DFT results

Neutral calcium on the arsenic site (CaAs) in Ni$_{2}$YCaAs$_{2}$ (P6$_{3}$/mmc) (36 atoms per supercell, pure elements as reference) was studied in r2SCAN+rVV10, where its formation enthalpy equals 4.8 eV.

Within r2SCAN+rVV10, a neutral native sulfur interstitial ($\mathrm{S_{i}}$) in ordered MoS$_{1.2}$Se$_{0.8}$ (Cm) (30 atoms per supercell, pure elements as reference) is found to have a formation enthalpy of 3.3 eV.

Within r2SCAN, a neutral Cu vacancy (4-fold site) in Ca2Cu3ZnGe4 (P-4m2) (30-atom cell, from the pure elements) is found to have a formation enthalpy of 1.1 eV.

A neutral Lu vacancy in LuCrO4 (I41/amd) (36-atom cell, from the pure elements) was studied in OFR2 (remark: doubtful: it includes the strain energy of another functional's geometry), where its formation enthalpy equals 8.4 eV.

Neutral interstitial copper ($\mathrm{Cu_{i}}$) in ordered Mg$_{0.5}$Zn$_{0.5}$O (P6$_{3}$mc) (32 atoms per supercell, pure elements as reference) was studied in PBEsol, where its formation enthalpy equals 3.8 eV.

Within MACE-MPA-0 (machine-learned potential), neutral magnesium on the zinc site (MgZn) (site 3 of 5) in Zn$_{5}$MgS$_{5}$Se (Cm) (36 atoms per supercell, pure elements as reference) is found to have a formation enthalpy of -1.1 eV.

Within PBEsol, a neutral missing germanium atom (VGe) (site 1 of 3) in ScGe$_{2}$ (C2/c) (germanium-rich, 48 atoms/cell) is found to have a formation enthalpy of 1.4 eV.

Within HSE06, a neutral missing molybdenum atom (VMo) in Mo$_{4}$ZrY (F-43m) (24 atoms per supercell, pure elements as reference) (remark: doubtful: it includes the strain energy of another functional's geometry) is found to have a formation enthalpy of 3.4 eV.

Within MS-PBEl, neutral gallium on the hafnium site (GaHf) (site 1 of 2) in GaHf$_{4}$AsN$_{2}$ (P-6m2) (32 atoms per supercell, pure elements as reference) (remark: doubtful: it includes the strain energy of another functional's geometry) is found to have a formation enthalpy of 4.0 eV.

Within r2SCAN+SOC, a neutral missing carbon atom (VC) (site 2 of 4) in MoNb$_{6}$TaC$_{4}$ (P3m1) (48 atoms per supercell, pure elements as reference) (remark: doubtful: it includes the strain energy of another functional's geometry) is found to have a formation enthalpy of 3.3 eV.

Within MACE-MPA-0 (machine-learned potential), a neutral Ag vacancy in K2NaAg3C6N6 (P-31m) (36-atom cell, from the pure elements) is found to have a formation enthalpy of 0.7 eV.

A neutral O vacancy (next to 2 Ni) in BiInNi2O6 (R3) (40-atom cell, from the pure elements) was studied in HSE06 (remark: doubtful: it includes the strain energy of another functional's geometry), where its formation enthalpy equals -7.5 eV.

Neutral molybdenum on the selenium site (MoSe) (site 8 of 8) in Mo$_{2}$WTaSe$_{8}$ (Cm) (24 atoms per supercell, pure elements as reference) was studied in HSE06 (remark: doubtful: it includes the strain energy of another functional's geometry), where its formation enthalpy equals 3.9 eV.

Within PET-OMat-S (machine-learned potential), neutral lithium on the titanium site (LiTi) (site 3 of 3) in Ti$_{3}$LiO$_{6}$ (R3) (40 atoms per supercell, pure elements as reference) is found to have a formation enthalpy of 0.2 eV.

A neutral Ni-on-Al antisite in NiCu2Al4 (I4/mmm) (28-atom cell, from the pure elements) was studied in OFR2 (remark: doubtful: it includes the strain energy of another functional's geometry), where its formation enthalpy equals 0.3 eV.

A neutral missing arsenic atom (VAs) (next to 1 Al and 3 Ga) in AlGa$_{4}$As$_{3}$Sb$_{2}$ (Cm) (30 atoms per supercell, pure elements as reference) was studied in PET-MAD-S 1.6 (machine-learned potential), where its formation enthalpy equals 3.7 eV.